{"formula": "zinc-blende GeSi", "sg": "F-43m", "case": "Co on Si's site", "xc": "DD-RSH-CAM", "remark": "may be too deep; this method missed its lab check on levels", "0–0 transition energy for electron capture starting from charge state 0 [eV]": 0.68}
{"formula": "In3AlAs4", "sg": "P-43m", "case": "Ti on In's site, an ordered alloy", "xc": "HSE06", "remark": "this method missed its lab check on levels", "0–0 transition energy for electron capture starting from charge state +1 [eV]": 0.66}
{"formula": "Dy2O3 (dysprosium oxide)", "sg": "Ia-3", "case": "C_O", "xc": "r²SCAN with HSE06 band edges", "ZPL for capture of a valence-band hole (initial charge state 0) [eV]": 2.87, "E_rel (h⁺ capture at q = 0) [eV]": 1.56, "average phonon energy for hole capture in charge state 0 [meV]": 28, "Huang–Rhys factor S (lower bound, hole capture, q = 0)": 55.5, "classical energy barrier for hole capture by multiphonon emission at charge 0 [eV]": 0.28, "spectral width of the emission at room temperature (h⁺ capture, initial q = 0) [eV]": 0.70}
{"formula": "4H-silicon carbide", "case": "Fe_i", "xc": "r²SCAN with HSE06 band edges", "remark": "a lower state may be missing", "ZPL for capture of a valence-band hole (initial charge state 0) [eV]": 1.68, "E_rel (h⁺ capture at q = 0) [eV]": 0.45, "spectral width of the emission at room temperature (h⁺ capture, initial q = 0) [eV]": 0.46}
{"formula": "HfZrO4 (HZO)", "sg": "P-1", "case": "Bi_Zr, chemically ordered alloy", "xc": "r²SCAN with HSE06 band edges", "remark": "this method missed its lab check on levels", "0–0 transition energy for electron capture starting from charge state +1 [eV]": 3.42, "lattice reorganization energy λ (e⁻ capture, initial q = +1) [eV]": 0.96, "mean phonon energy ħω for electron capture at q = +1 [meV]": 76, "lower limit of the Huang-Rhys parameter for electron capture at q = +1": 12.5, "classical barrier for nonradiative electron capture in the +1 charge state [eV]": 1.59, "emission bandwidth at room temperature for electron capture by a center of charge +1 [eV]": 0.67}
{"formula": "diamond (carbon)", "case": "Co_C", "xc": "DD-RSH-CAM", "remark": "this method missed its lab check on levels", "ZPL for capture of a valence-band hole (initial charge state -1) [eV]": 3.06, "E_rel (h⁺ capture at q = -1) [eV]": 0.22, "average phonon energy for hole capture in charge state -1 [meV]": 101, "Huang–Rhys factor S (lower bound, hole capture, q = -1)": 2.1, "classical energy barrier for hole capture by multiphonon emission at charge -1 [eV]": 9.34, "emission maximum assuming radiative hole capture by a center of charge -1 [eV]": 2.85}
{"formula": "Al7GaN8", "sg": "Cm", "case": "La_Al, atomically ordered alloy, substitution at the 2a Wyckoff site, 4 neighbouring N atoms, average site–N distance 1.90 Å", "xc": "HSE06", "0–0 transition energy for electron capture starting from charge state +1 [eV]": 4.64, "lattice reorganization energy λ (e⁻ capture, initial q = +1) [eV]": 0.72, "mean phonon energy ħω for electron capture at q = +1 [meV]": 68, "lower limit of the Huang-Rhys parameter for electron capture at q = +1": 10.6, "classical barrier for nonradiative electron capture in the +1 charge state [eV]": 5.33, "vertical emission energy for radiative electron capture by the +1 state [eV]": 3.92}
{"formula": "GeSi3", "sg": "P-4m2", "case": "Ru_i, chemically ordered alloy", "xc": "r²SCAN with HSE06 band edges", "remark": "a lower state may be missing; this method missed its lab check on levels", "0–0 transition energy for electron capture starting from charge state +1 [eV]": 0.71, "lattice reorganization energy λ (e⁻ capture, initial q = +1) [eV]": 0.04, "emission bandwidth at room temperature for electron capture by a center of charge +1 [eV]": 0.11}
{"formula": "α-quartz germanium dioxide", "case": "Cu_i", "xc": "r²SCAN with HSE06 band edges", "remark": "a lower state may be missing; an unsure finite-size correction", "0–0 transition energy for electron capture starting from charge state +2 [eV]": 3.51, "lattice reorganization energy λ (e⁻ capture, initial q = +2) [eV]": 1.37, "mean phonon energy ħω for electron capture at q = +2 [meV]": 45, "lower limit of the Huang-Rhys parameter for electron capture at q = +2": 30.4, "classical barrier for nonradiative electron capture in the +2 charge state [eV]": 0.83, "emission bandwidth at room temperature for electron capture by a center of charge +2 [eV]": 0.70}
{"formula": "zinc-blende BP", "sg": "F-43m", "case": "interstitial Ta", "xc": "r²SCAN with HSE06 band edges", "remark": "a lower state may be missing", "ZPL for capture of a valence-band hole (initial charge state 0) [eV]": 1.22, "E_rel (h⁺ capture at q = 0) [eV]": 0.08, "spectral width of the emission at room temperature (h⁺ capture, initial q = 0) [eV]": 0.15}
{"formula": "MgO (magnesium oxide)", "case": "Co_i", "xc": "DD-RSH-CAM", "remark": "a lower state may be missing; this method missed its lab check on levels", "ZPL for capture of a valence-band hole (initial charge state +1) [eV]": 4.98, "E_rel (h⁺ capture at q = +1) [eV]": 1.75, "average phonon energy for hole capture in charge state +1 [meV]": 65, "Huang–Rhys factor S (lower bound, hole capture, q = +1)": 27.0, "classical energy barrier for hole capture by multiphonon emission at charge +1 [eV]": 1.48, "emission maximum assuming radiative hole capture by a center of charge +1 [eV]": 3.22}
{"formula": "monoclinic ZrO2", "sg": "P21/c", "case": "Mn on Zr's site", "xc": "DD-RSH-CAM", "remark": "this method missed its lab check on levels", "0–0 transition energy for electron capture starting from charge state -1 [eV]": 3.37, "lattice reorganization energy λ (e⁻ capture, initial q = -1) [eV]": 1.68, "mean phonon energy ħω for electron capture at q = -1 [meV]": 73, "lower limit of the Huang-Rhys parameter for electron capture at q = -1": 23.0, "classical barrier for nonradiative electron capture in the -1 charge state [eV]": 0.43, "vertical emission energy for radiative electron capture by the -1 state [eV]": 1.70}
{"formula": "ZnO (zinc oxide)", "case": "Mn_Zn", "xc": "DD-RSH-CAM", "remark": "this method missed its lab check on levels", "0–0 transition energy for electron capture starting from charge state +1 [eV]": 2.31, "lattice reorganization energy λ (e⁻ capture, initial q = +1) [eV]": 1.41, "mean phonon energy ħω for electron capture at q = +1 [meV]": 74, "lower limit of the Huang-Rhys parameter for electron capture at q = +1": 19.0, "classical barrier for nonradiative electron capture in the +1 charge state [eV]": 0.14, "vertical emission energy for radiative electron capture by the +1 state [eV]": 0.90}
{"formula": "Pb2ZrTiO6 (PZT 50/50)", "sg": "R3m", "case": "Mo_Ti", "xc": "DD-RSH-CAM", "ZPL for capture of a valence-band hole (initial charge state +1) [eV]": 2.20, "E_rel (h⁺ capture at q = +1) [eV]": 1.11, "average phonon energy for hole capture in charge state +1 [meV]": 80, "classical energy barrier for hole capture by multiphonon emission at charge +1 [eV]": 0.27, "emission maximum assuming radiative hole capture by a center of charge +1 [eV]": 1.10, "spectral width of the emission at room temperature (h⁺ capture, initial q = +1) [eV]": 0.73}
{"formula": "2H-MoS2", "sg": "P63/mmc", "case": "C on S's site", "xc": "DD-RSH-CAM", "0–0 transition energy for electron capture starting from charge state 0 [eV]": 0.76, "lattice reorganization energy λ (e⁻ capture, initial q = 0) [eV]": 0.10, "mean phonon energy ħω for electron capture at q = 0 [meV]": 55, "lower limit of the Huang-Rhys parameter for electron capture at q = 0": 1.7, "classical barrier for nonradiative electron capture in the 0 charge state [eV]": 1.16, "vertical emission energy for radiative electron capture by the 0 state [eV]": 0.66}
{"formula": "2H-molybdenum diselenide", "sg": "P63/mmc", "case": "Ru_Mo", "xc": "r²SCAN+rVV10 with HSE06 band edges", "0–0 transition energy for electron capture starting from charge state +1 [eV]": 0.78, "lattice reorganization energy λ (e⁻ capture, initial q = +1) [eV]": 0.14, "mean phonon energy ħω for electron capture at q = +1 [meV]": 20, "lower limit of the Huang-Rhys parameter for electron capture at q = +1": 7.0, "classical barrier for nonradiative electron capture in the +1 charge state [eV]": 0.71, "emission bandwidth at room temperature for electron capture by a center of charge +1 [eV]": 0.21}
{"formula": "CuAu-ordered AlGaAs2", "case": "Ru_Al, chemically ordered alloy", "xc": "HSE06", "0–0 transition energy for electron capture starting from charge state +1 [eV]": 1.03, "lattice reorganization energy λ (e⁻ capture, initial q = +1) [eV]": 0.21, "mean phonon energy ħω for electron capture at q = +1 [meV]": 24, "lower limit of the Huang-Rhys parameter for electron capture at q = +1": 8.7, "classical barrier for nonradiative electron capture in the +1 charge state [eV]": 0.80, "vertical emission energy for radiative electron capture by the +1 state [eV]": 0.82}
{"formula": "Si2ON2 (disilicon dinitride oxide)", "sg": "Cmc21", "case": "Ni_Si", "xc": "r²SCAN with HSE06 band edges", "remark": "this method missed its lab check on levels", "ZPL for capture of a valence-band hole (initial charge state -2) [eV]": 3.78, "E_rel (h⁺ capture at q = -2) [eV]": 0.81, "average phonon energy for hole capture in charge state -2 [meV]": 88, "Huang–Rhys factor S (lower bound, hole capture, q = -2)": 9.1, "classical energy barrier for hole capture by multiphonon emission at charge -2 [eV]": 2.74, "spectral width of the emission at room temperature (h⁺ capture, initial q = -2) [eV]": 0.65}
{"formula": "α-aluminum fluoride", "case": "Co_Al", "xc": "HSE06", "remark": "this method missed its lab check on levels", "0–0 transition energy for electron capture starting from charge state 0 [eV]": 5.65, "lattice reorganization energy λ (e⁻ capture, initial q = 0) [eV]": 1.45, "mean phonon energy ħω for electron capture at q = 0 [meV]": 85, "lower limit of the Huang-Rhys parameter for electron capture at q = 0": 17.0, "classical barrier for nonradiative electron capture in the 0 charge state [eV]": 3.04, "vertical emission energy for radiative electron capture by the 0 state [eV]": 4.20}
{"formula": "MgAl2O4 spinel", "sg": "Fd-3m", "case": "C on Al's site", "xc": "DD-RSH-CAM", "remark": "this method missed its lab check on levels", "ZPL for capture of a valence-band hole (initial charge state 0) [eV]": 5.91, "E_rel (h⁺ capture at q = 0) [eV]": 2.55, "average phonon energy for hole capture in charge state 0 [meV]": 98, "Huang–Rhys factor S (lower bound, hole capture, q = 0)": 26.0, "classical energy barrier for hole capture by multiphonon emission at charge 0 [eV]": 1.11, "emission maximum assuming radiative hole capture by a center of charge 0 [eV]": 3.36}
{"formula": "cubic boron arsenide", "sg": "F-43m", "case": "P_B", "xc": "HSE06", "ZPL for capture of a valence-band hole (initial charge state +1) [eV]": 0.94}
{"formula": "alpha-GeSe", "sg": "Pnma", "case": "Sn on Se's site", "xc": "DD-RSH-CAM", "remark": "a charge may not be stable", "ZPL for capture of a valence-band hole (initial charge state -1) [eV]": 0.81, "E_rel (h⁺ capture at q = -1) [eV]": 0.18, "average phonon energy for hole capture in charge state -1 [meV]": 15, "Huang–Rhys factor S (lower bound, hole capture, q = -1)": 12.4, "classical energy barrier for hole capture by multiphonon emission at charge -1 [eV]": 0.53, "emission maximum assuming radiative hole capture by a center of charge -1 [eV]": 0.62}
{"formula": "anatase titanium dioxide", "sg": "I41/amd", "case": "Mn_i", "xc": "HSE06", "remark": "a lower state may be missing; this method missed its lab check on levels", "0–0 transition energy for electron capture starting from charge state +4 [eV]": 2.27, "lattice reorganization energy λ (e⁻ capture, initial q = +4) [eV]": 1.42, "mean phonon energy ħω for electron capture at q = +4 [meV]": 74, "lower limit of the Huang-Rhys parameter for electron capture at q = +4": 19.1, "classical barrier for nonradiative electron capture in the +4 charge state [eV]": 0.13, "vertical emission energy for radiative electron capture by the +4 state [eV]": 0.85}
{"formula": "Al7InN8", "sg": "Cm", "case": "Fe_In, chemically ordered alloy", "xc": "r²SCAN with HSE06 band edges", "remark": "this method missed its lab check on levels", "0–0 transition energy for electron capture starting from charge state +1 [eV]": 3.64, "lattice reorganization energy λ (e⁻ capture, initial q = +1) [eV]": 0.59, "mean phonon energy ħω for electron capture at q = +1 [meV]": 84, "lower limit of the Huang-Rhys parameter for electron capture at q = +1": 7.0, "classical barrier for nonradiative electron capture in the +1 charge state [eV]": 3.97, "emission bandwidth at room temperature for electron capture by a center of charge +1 [eV]": 0.54}